Calculated properties

PBEsol with the dimer method predicts that thallium ejected from its lattice site in GaAs under an applied strain of +2% has a return barrier of 0.103 eV.